crystal, space group, case, functional, density of states within about 0.4 eV of the Fermi energy [states/eV per atom]
CuAl, P-6m2, -, PBE, 0.269
GeSb2Te4, R-3m, "neutral missing Te atom (next to 3 Ge and 3 Te), 28 atoms per supercell", PBEsol, 0.522
Nb2Mo2CN3, P3m1, -, PBE, 0.279
Hf2ZrSTe3Se2, Cm, -, r2SCAN+rVV10, 0.161
SnGe7, Amm2, "neutral missing Ge atom (site 3 of 5), 32 atoms per supercell", optB88-vdW, 0.164
Ta3VW2N6, Pmm2, "O at the N position (next to 4 Ta and 2 W), 16.7% O-doped", SCAN, 0.457
Mg14AgSb, P-6m2, -, LDA, 0.378
fluorite-type NbH2, Fm-3m, "C at the H position, sublattice concentration 1/16", LAK, 0.401